Simulation summary

r2SCAN gives the (100) surface of Hf3VC3N in I4132 a WF of 3.34 eV. r2SCAN predicts that monoclinic vanadium(III) sulfide (V₂S₃) in P2₁/m has a density of 3.81 g/cc, an energy above the lowest-energy combination of other phases of 18 meV/atom and a cohesive energy (E_coh) of 4.86 eV per atom. Measurements on V2S3 (phase not stated) find a density of 4.72 g/cm³ (294 K). r2SCAN+rVV10 predicts that tetragonal CsBe₄As₃ in P4/mmm has a net spin moment of 0.00 Bohr magnetons per atom. HSE06 predicts that rhombohedral Gd₁₅MoO₂₄ in R-3 has a calculated minimum direct energy gap of 2.76 eV, a calculated energy gap including spin-orbit interaction of 2.73 eV, a density of 7.61 g/cc and an energy above the lowest-energy combination of other phases of 27 meV/atom. r2SCAN+rVV10 predicts that monoclinic Y₃SiTe₂(100) in C2/m has a surface energy of 0.41 J m-2. r2SCAN gives hexagonal Ti₄AlSnB₃N in P-6m2 a density of 5.19 g/cc, a cohesive energy (E_coh) of 5.90 eV per atom and an electronic DOS g(E_F) of 0.334 per eV per atom. HSE06 gives rhombohedral cadmium metastannate a calculated bandgap energy of 2.79 eV. Experimentally, CdSnO3 (R-3) has a band gap of 3.07 eV (ilmenite). r2SCAN gives cubic AgCo₂O₄ in Fd-3m a net spin moment of 0.14 Bohr magnetons per atom.